When NaLiGe₂Ta₂O₁₀ in C2 is calculated with PBEsol, the formation energy per atom is -2.4 eV atom⁻¹.

When Ti₅CN₄ in R3̄m is calculated with PBE, the lattice constant a is 3.016 Å and the lattice constant c is 36.92 Å.

When AlScGa₄N₆ in Cm is calculated with PBE, the formation energy per atom is -0.8 eV atom⁻¹.

We ran PBEsol on an aluminum atom occupying a gallium lattice site in GaSc₄N₅ in R3̄m (1-in-4 replacement) and found that its calculated largest energy gap near the Fermi level is 0.205 eV and its calculated HOMO-LUMO gap is 0.205 eV.

We ran MACE-MPA-0 (machine-learned potential) on Si₃GeSn₂ in I4̄m2 and found that its formation energy per atom is 0.1 eV atom⁻¹.

When MoHfAl₂O₈ in Cm is calculated with r2SCAN, the crystallographic density D_x is 5.319 g/cm³, the ⟨d_NN⟩ is 1.827 Å, the lattice constant a is 12.21 Å, the cell length b is 3.786 Å, the lattice constant c is 6.456 Å and the cell angle beta (conventional cell) is 107.3 deg.

When Bi₂In₂Ni₃ in C2/m is calculated with MACE-MPA-0 (machine-learned potential), the formation energy per atom is 0.0 eV atom⁻¹.

When the Al₂InPAs₂ (100) surface in I4̄m2 (10.1 Å thin film) is calculated with revTPSS, the ionization energy is 5.2 eV.

We ran PBE on the SnSiO₄ (110) surface in I4₁/amd (9.3 Å thin film) and found that its surface formation energy is 0.9 J/m².

When the B1 AlN (001) surface (16.2 Å thin film) is calculated with MACE-MPA-0+D3(BJ) (machine-learned potential), the surface formation energy is 1.9 J/m².

We ran HSE06@PBE on 3R-MoS₂ in R3m and found that its calculated energy band gap is 1.2 eV.

We ran PBEsol on the (110) surface of SnSeS in Imma (5.3 Å film) and found that its ionization energy is 5.7 eV.